Computed values

ωB97M-V//ωB97X-D3(BJ) predicts that gaseous Co(NH2)(iPr-amd) (name: amido(N,N'-diisopropylacetamidinato)cobalt) (remark: not a one-electron transition, so may not be a spectrum's first strong band) has a Co 3d weight in the hole orbital created by vertical ionization of 90 %, a N 2p weight in the hole orbital created by vertical ionization of 7 % and an RMS radius of the vertically ionized orbital of 1.0 Å.